| Formula | Symmetry | Case | Theory | Remark | Result | measured |
|---|---|---|---|---|---|---|
| Ba<sub>2</sub>CaSr<sub>3</sub>F<sub>6</sub> | C2/m | - | r2SCAN+SOC | - | volume per atom 26.2 Å3/atom | - |
| SiHF<sub>3</sub> | Cmc2<sub>1</sub> | pressurized to 1.5 GPa | HSE06+D3 | - | calculated direct band gap 10.16 eV | - |
| Ag2 Ge1 S3 Te1 Zn1 | Cm | - | SevenNet-0 (machine-learned potential) | - | formation energy from the elements -0.32 eV per atom | - |
| ordered GaAs<sub>0.2</sub>Sb<sub>0.8</sub> | I-4m2 | - | PET-MAD-S 1.6 (machine-learned potential) | - | incompressibility 52 GPa | - |
| thortveitite (Sc2Si2O7) | C2/m | -3% biaxial strain in the (100) plane | LDA | - | calculated band-gap energy 4.46 eV | - |
| RhAgTe4 | P2/m | - | r²SCAN | - | volume per atom 27.1 Å3/atom | - |
| SrCa<sub>3</sub>N<sub>2</sub>Br<sub>2</sub> | Pm | - | PBEsol | - | mean nearest-neighbour (NN) distance of strontium for a coordination number of 3 2.564 Å; mean nearest-neighbour (NN) distance of calcium for a coordination number of 3 2.457 Å | - |
| Ti<sub>3</sub>Te<sub>2</sub> | I4/mmm | - | BEEF-vdW | - | volume per atom 22.6 Å3/atom | - |
| W<sub>3</sub>VSi<sub>2</sub>C<sub>6</sub> | P3m1 | pressurized to 2.5 GPa | r2SCAN+SOC | - | volume per atom 11.6 Å3/atom | - |
| PbFe<sub>2</sub>I<sub>6</sub> | C2/m | - | BEEF-vdW | doubtful: it includes the strain energy of another functional's geometry | formation energy from the elements -0.46 eV per atom | PbFe2I6 (phase not stated): formation enthalpy = -425.1 kJ/mol |
| Pb<sub>2</sub>CdSnSe<sub>4</sub> | P2/m | - | r²SCAN | - | volume per atom 27.2 Å3/atom | - |
| Mn<sub>2</sub>Fe<sub>2</sub>PdPt | P2/m | - | PBEsol | not the ground state | density of states within about 0.2 eV of the Fermi energy 1.014 states/eV per atom; spin polarization near the Fermi level 4.61 %; Hill shear modulus 68.80 GPa; aggregate Young's modulus Y (VRH) 180.9 GPa; Poisson's ratio from the Hill-averaged bulk and shear moduli 0.315; longitudinal sound velocity v<sub>l</sub> (polycrystalline) 4.839 km s⁻¹ | - |